Q: What does r2SCAN+rVV10//rev-vdW-DF2 give for Al(Me-amd)(CH3) adsorbed on Co(0001) (Me-amd: N,N'-dimethylacetamidinate) (remark: the same calculation in rev-vdW-DF2 missed its lab check)?
A: The E_f (vs. Al(s), CH₄(g), NH₃(g), H₂(g)) is 2.75 eV.

Task: estimate the hybrid DFT (HSE06) result for V_O in a-In-Zn-O (In:Zn = 1:5) (4 sites averaged, 1 In and 3 Zn around the O site, EF at the conduction band minimum, chemical potential referenced to ½O₂) (remark: a learned potential made the glass; not checked against measurements).
Answer: E_f (q = +2) 2.82 eV

Q: What does rev-vdW-DF2 give for CH3C(CH)NC adsorbed on Ni/Si-terminated NiSi(111) (remark: this method missed its lab check; the surface itself rearranges)?
A: The formation energy referenced to gas-phase CH₄, NH₃ and H₂ is 4.71 eV.

Task: estimate the DFT (r2SCAN) result for F on O's site in amorphous Ga-Zn oxide (Ga:Zn = 1:5) (at an O site originally bonded to Ga at 1.81 Å, Zn at 1.86 Å, Zn at 1.92 Å, Fermi level at the conduction band minimum, against ½F2 and ½O2) (remark: a learned potential made the glass; not checked against measurements; one site in one model; in a larger cell the conduction band may take its electrons; the ion has left its site, so it's more like an interstitial near a neutral vacancy).
Answer: E_f (q = -1) 0.04 eV

Q: What does optB88-vdW//rev-vdW-DF2 give for SiH₃SiH₂ on (CH₃)₃CN-precovered Mo(110) (1.7 (CH₃)₃CN/nm²) (A = 1.75 nm²) (remark: the same calculation in rev-vdW-DF2 missed its lab check on clean surfaces)?
A: The E_form using SiH₄ gas and H₂ gas as references is -2.26 eV.

Task: estimate the RPBE//rev-vdW-DF2 result for BBB on Al-terminated θ-CuAl₂(001) (remark: the same calculation in rev-vdW-DF2 missed its lab check).
Answer: E_form using BH₃ gas and H₂ gas as references -1.06 eV

Task: estimate the rev-vdW-DF2 result for CH2C(O)CHCO adsorbed on Cu(111) (remark: this method missed its lab check).
Answer: formation energy referenced to gas-phase CH₄, H₂O and H₂ 6.36 eV

Task: estimate the hybrid DFT (HSE06) result for O-vacancy defect in a-In-Ga-Zn-O of metal composition In:Ga:Zn = 2:1:1 (atomic) (6 sites averaged, 3 In and 1 Zn around the O site, EF at the conduction band minimum, chemical potential referenced to ½O₂) (remark: a learned potential made the glass; not checked against measurements).
Answer: E_f (q = +2) 2.78 eV